A complex of a S atom occupying an O lattice site and a Sn atom occupying a Hf lattice site in monoclinic hafnium oxide (charge -1, spin 1/2, on the O site with 3 Hf at a mean 2.08 Å, about C1 symmetry, nucleus: O with 3 Hf at 2.11 to 2.19 Å, 2.46 Å from the atom with the most spin) was studied in r2SCAN on HSE06 geometries (remark: this charge is never the stable one; in a test radical the isotropic part was over 25% off the all-electron value), where its isotropic ¹⁷O HFCC equals -34.9 MHz and its axial component of the ¹⁷O hyperfine tensor, (A∥ − A_iso)/2 equals -4.26 MHz. Ca on Al's site next to Cl on O's site in alpha-Al2O3 (space group R-3c) (charge +2, spin 1, about C1 symmetry, nucleus: O with 4 Al at 1.87 to 2.24 Å and 1 O at 2.11 Å, with the most spin) was studied in HSE, where its isotropic ¹⁷O HFCC equals -30.1 MHz, its axial component of the ¹⁷O hyperfine tensor, (A∥ − A_iso)/2 equals -46.2 MHz, its nuclear quadrupole coupling constant of ¹⁷O equals -9.53 MHz, its electric field gradient asymmetry parameter equals 0.35, its spin density integrated over the atom's Voronoi cell equals 0.564 electrons and its site-projected net spin of s character (PAW sphere) equals 0.011 electrons. Vanadium (V, which isn't a vacancy) on Ti's site in tetragonal SrTiO3 (space group I4/mcm) (charge 0, spin 1/2, about C1 symmetry, nucleus: O with 1 Ti at 1.89 Å, 1 V at 2.02 Å and 2 Sr at 2.69 to 2.70 Å, 2.02 Å from the atom with the most spin) was studied in HSE (remark: some of the distortion may be the host's own), where its isotropic ¹⁷O HFCC equals 1.68 MHz, its axial component of the ¹⁷O hyperfine tensor, (A∥ − A_iso)/2 equals -0.43 MHz, its nuclear quadrupole coupling constant of ¹⁷O equals -1.48 MHz, its electric field gradient asymmetry parameter equals 0.06, its spin density integrated over the atom's Voronoi cell equals -0.009 electrons and its integrated p spin density inside the atomic PAW sphere equals -0.011 electrons. Within HSE, a complex of a F atom occupying an O lattice site and a Ti atom occupying a Zr lattice site in baddeleyite (zirconia) (charge 0, spin 1/2, on the O site with 3 Zr at a mean 2.09 Å, about C1 symmetry, nucleus: O with 3 Zr at 2.15 to 2.27 Å and 1 Ti at 2.16 Å, 2.16 Å from the atom with the most spin) is found to have an isotropic ¹⁷O HFCC of 2.25 MHz, an axial component of the ¹⁷O hyperfine tensor, (A∥ − A_iso)/2 of -1.56 MHz, a nuclear quadrupole coupling constant of ¹⁷O of -0.85 MHz, an electric field gradient asymmetry parameter of 0.89, a spin density integrated over the atom's Voronoi cell of 0.009 electrons and an integrated p spin density inside the atomic PAW sphere of -0.001 electrons. Ge on Y's site next to Ge on Y's site in cubic Y2O3 (space group Ia-3) (charge -1, spin 1/2, on the Y site with 6 O at a mean 2.28 Å and the Y site with 6 O at a mean 2.28 Å, about C1 symmetry, nucleus: O with 1 Ge at 1.87 Å and 3 Y at 2.36 to 2.45 Å, 1.87 Å from the atom with the most spin) was studied in PBEsol on HSE06 geometries (remark: this charge is never the stable one), where its isotropic ¹⁷O HFCC equals -69.5 MHz, its axial component of the ¹⁷O hyperfine tensor, (A∥ − A_iso)/2 equals -16.3 MHz, its nuclear quadrupole coupling constant of ¹⁷O equals -4.19 MHz and its spin density integrated over the atom's Voronoi cell equals 0.108 electrons. A complex of a Ga atom occupying a Sn lattice site and an O-site vacancy in tetragonal rutile tin dioxide (charge +2, spin 1/2, about Cs symmetry, nucleus: O with 1 Ga at 2.19 Å and 2 Sn at 2.20 to 2.21 Å, with the most spin) was studied in r2SCAN on HSE06 geometries (remark: in a test radical the isotropic part was over 25% off the all-electron value), where its isotropic ¹⁷O HFCC equals -92.0 MHz and its axial component of the ¹⁷O hyperfine tensor, (A∥ − A_iso)/2 equals -113 MHz. Within HSE, a complex of a F atom occupying an O lattice site and a Zr atom occupying a Si lattice site in quartz (silica) (space group P3221, No. 154) (charge 0, spin 1/2, about C1 symmetry, nucleus: O with 2 Si at 1.61 to 1.62 Å, 3.68 Å from the atom with the most spin) (remark: this charge is never the stable one) is found to have an isotropic ¹⁷O HFCC of -34.7 MHz, an axial component of the ¹⁷O hyperfine tensor, (A∥ − A_iso)/2 of -6.14 MHz, a nuclear quadrupole coupling constant of ¹⁷O of -5.50 MHz, an electric field gradient asymmetry parameter of 0.27, a spin density integrated over the atom's Voronoi cell of 0.052 electrons and a site-projected net spin of s character (PAW sphere) of 0.004 electrons. Mn on Zn's site in wurtzite ZnO (space group P63mc) (charge 0, spin 5/2, about C3v symmetry, nucleus: O with 3 Zn at 1.96 to 1.97 Å and 1 Mn at 2.03 Å, 2.03 Å from the atom with the most spin, mean of 3 alike) was studied in PBEsol on HSE06 geometries, where its isotropic ¹⁷O HFCC equals -6.57 MHz, its axial component of the ¹⁷O hyperfine tensor, (A∥ − A_iso)/2 equals -0.62 MHz, its nuclear quadrupole coupling constant of ¹⁷O equals 1.20 MHz and its spin density integrated over the atom's Voronoi cell equals 0.093 electrons. Within HSE, Hf on La's site next to interstitial O in hexagonal La2O3 (space group P-3m1) (charge +2, spin 1/2, about C1 symmetry, nucleus: O with 1 Hf at 2.05 Å and 3 La at 2.43 to 3.03 Å, 2.43 Å from the atom with the most spin) is found to have an isotropic ¹⁷O HFCC of -43.5 MHz, an axial component of the ¹⁷O hyperfine tensor, (A∥ − A_iso)/2 of -41.2 MHz, a nuclear quadrupole coupling constant of ¹⁷O of -4.66 MHz, an electric field gradient asymmetry parameter of 0.31, a spin density integrated over the atom's Voronoi cell of 0.256 electrons and a site-projected net spin of s character (PAW sphere) of 0.007 electrons. A complex of a La atom occupying a Zr lattice site and a Ti atom occupying a Hf lattice site in ordered Hf0.5Zr0.5O2 (space group Pc, No. 7) (polar orthorhombic phase, Hf and Zr in alternate (001) planes, charge 0, spin 1/2, about C1 symmetry, nucleus: O with 1 Ti at 1.92 Å, 1 O at 2.13 Å, 1 Zr at 2.13 Å and 1 La at 2.39 Å, 2.13 Å from the atom with the most spin) was studied in DD-PBE0 on HSE06 geometries (remark: a lower, rearranged state exists), where its isotropic ¹⁷O HFCC equals -52.2 MHz, its axial component of the ¹⁷O hyperfine tensor, (A∥ − A_iso)/2 equals -65.4 MHz, its nuclear quadrupole coupling constant of ¹⁷O equals -6.31 MHz and its spin density integrated over the atom's Voronoi cell equals 0.401 electrons. Li on Ga's site next to Li on Ga's site in β-Ga2O3 (space group C2/m) (charge -1, spin 1/2, on the Ga site with 4 O at a mean 1.84 Å and the Ga site with 4 O at a mean 1.84 Å, about C2 symmetry, nucleus: O with 2 Ga at 1.84 to 1.94 Å and 1 Li at 1.91 Å, with the most spin, mean of 2 alike) was studied in HSE, where its isotropic ¹⁷O HFCC equals -90.5 MHz, its axial component of the ¹⁷O hyperfine tensor, (A∥ − A_iso)/2 equals -79.5 MHz, its nuclear quadrupole coupling constant of ¹⁷O equals 6.17 MHz, its electric field gradient asymmetry parameter equals 0.78, its spin density integrated over the atom's Voronoi cell equals 0.491 electrons and its site-projected net spin of s character (PAW sphere) equals 0.014 electrons. As on Ge's site next to a vacancy of O in rutile GeO2 (space group P42/mnm) (charge 0, spin 1/2, about Cs symmetry, nucleus: O with 3 Ge at 1.86 to 1.96 Å, 1.96 Å from the atom with the most spin, mean of 2 alike) was studied in DD-PBE0 on HSE06 geometries (remark: this charge is never the stable one), where its isotropic ¹⁷O HFCC equals -86.8 MHz, its axial component of the ¹⁷O hyperfine tensor, (A∥ − A_iso)/2 equals -8.68 MHz, its nuclear quadrupole coupling constant of ¹⁷O equals 7.82 MHz and its spin density integrated over the atom's Voronoi cell equals 0.062 electrons. A complex of a B atom occupying a Mg lattice site and a Li atom occupying a Mg lattice site in magnesium oxide (space group Fm-3m, No. 225) (charge -1, spin 1/2, about Cs symmetry, nucleus: O with 5 Mg at 1.96 to 2.05 Å, 2.8 Å from the atom with the most spin, mean of 2 alike) was studied in r2SCAN on HSE06 geometries (remark: in a test radical the isotropic part was over 25% off the all-electron value), where its isotropic ¹⁷O HFCC equals -41.9 MHz and its axial component of the ¹⁷O hyperfine tensor, (A∥ − A_iso)/2 equals -4.38 MHz. A complex of a F atom occupying an O lattice site and an Y atom occupying a Hf lattice site in hafnium silicate (space group I41/amd, No. 141) (charge +1, spin 1/2, about Cs symmetry, nucleus: O with 1 Si at 1.69 Å, 1 Hf at 2.27 Å and 1 Y at 2.45 Å, with the most spin) was studied in PBEsol on HSE06 geometries, where its isotropic ¹⁷O HFCC equals -12.6 MHz, its axial component of the ¹⁷O hyperfine tensor, (A∥ − A_iso)/2 equals -48.6 MHz, its nuclear quadrupole coupling constant of ¹⁷O equals -3.66 MHz and its spin density integrated over the atom's Voronoi cell equals 0.329 electrons. Within r2SCAN on HSE06 geometries, a complex of an Al atom occupying an In lattice site and a N atom occupying an O lattice site in bixbyite indium oxide (charge 0, spin 1/2, on the In site with 6 O at a mean 2.18 Å, about C1 symmetry, nucleus: O with 4 In at 2.16 to 2.24 Å, 2.97 Å from the atom with the most spin) (remark: in a test radical the isotropic part was over 25% off the all-electron value) is found to have an isotropic ¹⁷O HFCC of -3.95 MHz and an axial component of the ¹⁷O hyperfine tensor, (A∥ − A_iso)/2 of -4.81 MHz. A complex of a Mg atom occupying a Ti lattice site and an O-site vacancy in rutile titanium dioxide (charge -1, spin 1/2, about C1 symmetry, nucleus: O with 3 Ti at 1.88 to 2.05 Å, 2.05 Å from the atom with the most spin, mean of 2 alike) was studied in HSE, where its isotropic ¹⁷O HFCC equals 5.20 MHz, its axial component of the ¹⁷O hyperfine tensor, (A∥ − A_iso)/2 equals -2.31 MHz, its nuclear quadrupole coupling constant of ¹⁷O equals 1.37 MHz, its electric field gradient asymmetry parameter equals 0.83, its spin density integrated over the atom's Voronoi cell equals 0.015 electrons and its site-projected net spin of s character (PAW sphere) equals -0.001 electrons.